We ran r²SCAN+rVV10 on I4/mmm ZrH2(112) on Pbca ZnSb(010) and found that its d<sub>min</sub> (film–substrate) is 2.02 Å and its interface dipole (ID) is -1.33 eV.
When trigonal HfTe<sub>2</sub>(0001)/zircon-type HfSiO<sub>4</sub>(100) is calculated with r²SCAN+rVV10, the d<sub>min</sub> (film–substrate) is 3.21 Å and the interface dipole (ID) is -0.0511 eV.
We ran r²SCAN+rVV10 on Fm-3m TiN(100) on I41/a ZrGeO4(001) and found that its d<sub>min</sub> (film–substrate) is 1.94 Å and its interface dipole (ID) is -0.913 eV.
We ran r²SCAN+rVV10 on P213 RuSi(100) on Pn-3m SiC2N4(100) and found that its d<sub>min</sub> (film–substrate) is 2.01 Å and its interface dipole (ID) is -2.60 eV.
When I41/amd TiO2(112) on I-4 Cu2ZnSnS4(100) is calculated with r²SCAN+rVV10, the d<sub>min</sub> (film–substrate) is 1.99 Å.
When P-3m1 Sc2C(0001) on Fm-3m CaO(100) is calculated with r²SCAN+rVV10, the d<sub>min</sub> (film–substrate) is 2.30 Å and the interface dipole (ID) is 3.49 eV.
We ran r²SCAN+rVV10 on Fm-3m Al(110) on P63/mmc CaIn2P2(10-10) and found that its d<sub>min</sub> (film–substrate) is 2.43 Å and its interface dipole (ID) is 0.803 eV.
When cubic TiRu(110)/orthorhombic CaTiO<sub>3</sub>(100) is calculated with r²SCAN+rVV10, the d<sub>min</sub> (film–substrate) is 1.94 Å and the interface dipole (ID) is 0.652 eV.
We ran r²SCAN+rVV10 on fcc Cu(100)/trirutile-type Bi<sub>2</sub>MgO<sub>6</sub>(100) and found that its d<sub>min</sub> (film–substrate) is 1.92 Å and its interface dipole (ID) is -1.23 eV.
When hexagonal Cr<sub>2</sub>AlC(0001)/hexagonal BN(0001) is calculated with r²SCAN+rVV10, the d<sub>min</sub> (film–substrate) is 2.10 Å and the interface dipole (ID) is 1.40 eV.
We ran r²SCAN+rVV10 on P4/nmm ZrS(001) on Fm-3m LiCl(100), fit 2 and found that its d<sub>min</sub> (film–substrate) is 3.18 Å and its interface dipole (ID) is 0.201 eV.
When P21/c NdPO4(010) on Fd-3m Si(111), fit 2 is calculated with r²SCAN+rVV10, the d<sub>min</sub> (film–substrate) is 1.76 Å.